Computed values

crystal & space group & case & theory & remark & result \\
\hline
ordered Mg$_{0.25}$Cd$_{0.75}$S & I$\bar{4}$2m & - & r2SCAN & - & bulk modulus B$_0$ 60 GPa \\
Ba$_3$ScRhBi$_4$ & Cm & - & r2SCAN & - & density 7.32 g cm⁻³; formation energy with respect to competing phases 70 meV atom⁻¹; cohesion energy 3.68 eV atom⁻¹; Fermi-level density of states 0.32 per eV per atom \\
ZnGeF$_4$ & R$\bar{3}$m & - & r2SCAN & - & average volume per atom 13.4 Å3/atom \\
VMoCoAgZnSi & P1 & - & r2SCAN & - & E$_{form}$ -0.23 eV atom⁻¹ \\
Zn$_2$WO$_5$ & C2/c & - & r2SCAN & - & E$_{form}$ -1.99 eV atom⁻¹ \\
Be$_5$P$_3$ & I$\bar{4}$m2 & - & r2SCAN+rVV10 & - & net magnetic moment μ 0.00 Bohr magnetons per atom \\
(100) Mn$_6$CoGe surface & Amm2 & - & r2SCAN & - & specific surface energy 1.58 J/m² \\
LiCaNb$_3$O$_6$ & P$\bar{6}$c2 & - & r2SCAN & - & density 5.53 g cm⁻³; cohesion energy 6.41 eV atom⁻¹ \\
Co$_4$Ge & I4/m & double counting: fixed, bands: r2scan, kelvin: 600 & r2SCAN+DMFT at 600 K with a fixed double counting, paramagnetic & - & calculated paramagnetic-phase band gap from dynamical mean-field theory 0.0 eV; maximum single-axis long-lived local moment of the paramagnetic phase from DMFT 0.73 Bohr magnetons; max. local √⟨m_z²⟩ (DMFT) 1.54 Bohr magnetons \\
Ga$_2$AlSbTe$_6$ & Cm & - & r2SCAN+rVV10 & - & average volume per atom 33.5 Å3/atom \\
Ni$_2$Cr$_2$Se$_5$ & C2/c & - & r2SCAN+rVV10 & - & calculated lowest direct bandgap 0.29 eV \\
Y$_2$AgIn$_2$ & Pmc2$_1$ & - & r2SCAN & - & density 6.91 g cm⁻³; formation energy with respect to competing phases 37 meV atom⁻¹; cohesion energy 3.70 eV atom⁻¹; Fermi-level density of states 0.47 per eV per atom \\
La3Ag3Al2 & P-62m & - & r2SCAN & - & average volume per atom 25.5 Å3/atom \\
Mg4NiMn3O8 & C2/m & (100) surface & r2SCAN+U & - & specific surface energy 0.95 J/m² \\
BaSr$_2$MoSe$_6$ & I4$_1$/acd & - & r2SCAN & - & net magnetic moment μ 0.00 Bohr magnetons per atom \\
Cu$_3$MgAl$_2$O$_6$ & C2/m & - & r2SCAN & the magnetic order is undecided & net magnetic moment μ 0.08 Bohr magnetons per atom \\